crystal; space group; case; theory; remark; electron-phonon resistivity at 300 K [micro-ohm cm]; measured
Pd2Au2Zn; I4/mmm; -; r²SCAN; -; 3.2; -
zirconium niobium gallium carbide Zr₃NbGa₂C₂; No. 156; -; r²SCAN; -; 48.0; -
Pt₃Cu intermetallic; No. 194; -; PBEsol; -; 11.8; -
In₃NPSb; No. 156; -; PBEsol; -; 98.3; -
TiZn2Sb; I-4m2; on the lattice of ZrZn2Sb; r²SCAN; -; 43.0; -
tantalum hafnium molybdenum phosphide Ta₂Hf₂MoP₅; No. 187; -; PBEsol; -; 82.2; -
CaRhSn₅ intermetallic; No. 123; -; PBEsol; -; 34.4; -
SrPtZn intermetallic; No. 194; on the lattice of BaPtZn; r²SCAN; -; 11.9; -
strontium germanide SrGe₂; No. 166; -; PBEsol; doubtful; 37.3; -
ordered Sr₀.₅Ca₀.₅Ag; No. 225; -; PBEsol; -; 14.3; -
ScPtNiCu intermetallic; No. 47; -; r²SCAN; -; 15.2; -
WC-type NNb; -; -; PBEsol; doubtful; 30.6; NNb (phase not stated): resistivity 78 μΩ cm
copper silicide Cu₂Si; No. 71; -; r²SCAN; -; 9.4; -
hafnium vanadium nitride HfV₂N; No. 129; -; PBEsol; -; 48.4; -
cesium copper sulfide CsCu₄S₃; No. 123; -; PBEsol; doubtful; 87.3; -
LaCu2P2; I4/mmm; -; r²SCAN; -; 30.9; -
tantalum cobalt boride TaCo₂B₄; No. 71; -; PBEsol; -; 8.5; -
AuNiSn; P4/nmm; -; r²SCAN; -; 16.1; -
Y2Pt2Au; Immm; -; r²SCAN; -; 21.1; -
NbRh₄Al₅ intermetallic; No. 123; -; PBEsol; -; 12.2; -
MoRu₂Cu intermetallic; No. 139; -; PBEsol; -; 24.5; -
NbCuIn2; P4/mmm; -; PBEsol; -; 9.5; -
W₄Mo₃ intermetallic; No. 166; -; r²SCAN; -; 5.9; -
BCHf; No. 194; -; r²SCAN; -; 22.1; -